Simulation summary

- Gd5Si3 on Si(111), with segregated Cl: DFT-r2SCAN interfacial energy σ -0.78 J m⁻²
- PdSi/Si (001) Schottky contact, with segregated Pt: DFT-r2SCAN interfacial energy σ 0.66 J m⁻²
- ScPd2Ga/N-terminated diamond (110) Schottky contact: DFT-r2SCAN interfacial energy σ 5.64 J m⁻²
- V5Si3/Si (110) Schottky contact, with segregated Cl: DFT-r2SCAN interfacial energy σ 1.43 J m⁻²
- Zr5Ge3/O-terminated diamond (111) Schottky contact: DFT-r2SCAN interfacial energy σ -5.50 J m⁻²
- ScCu/AlN (000-1) Schottky contact: DFT-r2SCAN interfacial energy σ 1.15 J m⁻²
- ScPd2Ga/AlGaAs2 (001) Schottky contact: DFT-r2SCAN interfacial energy σ 0.69 J m⁻²
- ScPt3 on 3C-SiC(001): DFT-r2SCAN interfacial energy σ 1.20 J m⁻²
- PdIn/diamond (110) Schottky contact: DFT-r2SCAN interfacial energy σ 4.54 J m⁻²
- Sm on 6H-SiC(000-1): DFT-r2SCAN interfacial energy σ 1.04 J m⁻²
- Nb/SiGe (110) Schottky contact: DFT-r2SCAN interfacial energy σ 0.11 J m⁻²
- RhIn/F-terminated diamond (001) Schottky contact: DFT-r2SCAN interfacial energy σ -2.94 J m⁻²